{"formula": "WF₆⁻/WF₆(thf) DEA channel (gas phase, intact THF as the neutral fragment)", "case": "thf: tetrahydrofuran", "xc": "ωB97M-V//ωB97X-D3(BJ)", "remark": "not checked against measurements", "0 K thermochemical threshold energy [eV]": -2.92}
{"formula": "gas-phase dissociative electron attachment e⁻ + SeMe(NiPr2) → Se(NiPr2)⁻ + CH3", "xc": "ωB97M-V//ωB97X-D3(BJ)", "remark": "not checked against measurements", "0 K thermochemical threshold energy [eV]": 0.83}
{"formula": "gas-phase dissociative electron attachment e⁻ + Nb(O)HEt2 → Nb(O)Et2⁻ (rearranged) + H", "xc": "PBE0-D3(BJ)//ωB97X-D3(BJ)", "remark": "not checked against measurements; a ground state's spin is unsure", "0 K thermochemical threshold energy [eV]": 2.38}
{"formula": "the gas-phase dissociative ionization e⁻ + AsH(NEt2)2 → AsH(NEt2) + NEt2⁺ (rearranged) + 2 e⁻", "xc": "r²SCAN-D4//ωB97X-D3(BJ)", "remark": "not checked against measurements", "0 K thermochemical threshold energy [eV]": 7.17}